Computed values

## pristine W(110), surface W atom (bonded to 10 W, and to O and C of the adsorbate; 0.1 Å above the adsorbate-free surface's top heavy atom; one of 2 alike) beside reacted CO2 (split into CO (on W) and O (on W)), surface coverage 0.88 nm⁻²
PBEsol ΔSCF on r²SCAN+rVV10 geometries results
remark: its lab check passed, but had no case like this; other products may be lower
core-level W 4f7/2 binding energy (from the Fermi level, calibrated to one measured line): 31.37 eV
core-level W 4f7/2 binding-energy shift (relative to the substrate's own line): -0.02 eV